First-principles data

According to DFT-PBEsol, the ledge along [0001] on the (10$\bar{1}$0)-oriented surface of Ru (space group P6$_{3}$/mmc, #194) (unreconstructed, terrace ending in a close pair of planes, one layer high, from the vicinal (6-1-50) surface with terraces 14.8 Å wide, lowest-energy edge termination in PBEsol, whose least coordinated atom is Ru with 7 neighbours) has a decrease in step formation energy per step period upon structural relaxation of 70 meV, a number of extra broken bonds per step period relative to the terraces (3.15 Å cutoff) of 3, a step-edge repeat length of 4.24 Å and a step height of 2.33 Å.
At the DFT-PBEsol level, the ledge along [011] on the (100)-oriented surface of TiN (space group Fm$\bar{3}$m, #225) (unreconstructed, one layer high, from the vicinal (3 -1 1) surface with terraces 4.5 Å wide, second lowest-energy edge termination in PBEsol at midway chemical potentials, whose least coordinated atom is Ti with 3 neighbours, with 0.5 fewer N atoms per period than the crystal and its terraces would have) shows a decrease in step formation energy per step period upon structural relaxation of 180 meV, a number of extra broken bonds per step period relative to the terraces (2.53 Å cutoff) of 2, a step-edge repeat length of 2.98 Å and a step height of 2.11 Å.
According to DFT-PBEsol, the ledge along [1$\bar{1}$0] on the (110)-oriented surface of Cu (space group Fm$\bar{3}$m, #225) (unreconstructed, one layer high, from the vicinal (7 7 -1) surface with terraces 12.5 Å wide) has a decrease in step formation energy per step period upon structural relaxation of 1 meV, a number of extra broken bonds per step period relative to the terraces (3.03 Å cutoff) of 0.0, a step-edge repeat length of 2.52 Å and a step height of 1.26 Å.